When BeCAs2 (space group I-42d) is calculated with PET-OMat-S (machine-learned potential), the polycrystalline shear modulus in the Voigt-Reuss-Hill approximation is 35.01 GPa, the Young's modulus (Voigt–Reuss–Hill average) is 93.05 GPa, the elastic stiffness c11 is 152.1 GPa, the elastic stiffness c12 is 62.37 GPa, the elastic stiffness c13 is 42.87 GPa and the elastic stiffness c33 is 219.2 GPa.

We ran optB88-vdW on C9H9ClN2O2 (space group P-1) (+2.4% biaxial strain parallel to (001)) and found that its calculated lowest direct bandgap is 2.494 eV.

When AmCl2 (space group P21/c) is calculated with PBEsol (remark: without LO-TO splitting), the ω_max(Γ) is 223 cm^-1.

We ran MS0 on Mo8Ir (space group I4/mmm) (remark: doubtful: it includes the strain energy of another functional's geometry) and found that its enthalpy of formation is 0.06 eV per atom.

When NiAg5In4 (space group C2/m) is calculated with rMS-RPBEl, the calculated VBM–CBM gap is 0.00 eV.

When Sr3ZrTi2O9 (space group P-3m1) is calculated with rigid-ion Morse (force field), the elastic stiffness c44 is 88.12 GPa, the νH is 0.270, the isotropic aggregate VP is 7.558 km s⁻¹, the polycrystalline shear wave velocity is 4.241 km s⁻¹ and the elastic-constant Debye temperature TD is 600.8 K.

We ran r2SCAN on Rh2TiGe (space group Fm-3m) and found that its mean atomic volume is 14.2 Å^3/atom.

We ran SevenNet-l3i5 (machine-learned potential) on Nb3IrPdIn3 (space group P-6) and found that its polycrystalline shear modulus in the Voigt-Reuss-Hill approximation is 29.63 GPa, its Young's modulus (Voigt–Reuss–Hill average) is 83.15 GPa, its elastic stiffness c11 is 183.5 GPa, its elastic stiffness c12 is 124.9 GPa, its elastic stiffness c13 is 129.1 GPa and its elastic stiffness c33 is 156.2 GPa.

We ran LDA on Cu5Zn2Al (space group I4/mmm) and found that its mean atomic volume is 11.8 Å^3/atom.

We ran PBEsol on Ba2FePbS6 (space group P4/mmm) and found that its mass per unit volume is 5.025 g/cm^3, its average nearest-neighbor distance ⟨dNN⟩ is 2.565 Å, its cell length a is 4.985 Å, its length of lattice vector c is 9.706 Å and its mean radius of the first coordination shell around the sulfur site is 2.425 Å.

We ran HSE06@PBE on ZnSiO3 (space group R32) and found that its calculated VBM–CBM gap is 5.27 eV.

We ran GAM on SrTe3 (space group P-421m) (at 2 GPa) and found that its mean atomic volume is 34.2 Å^3/atom.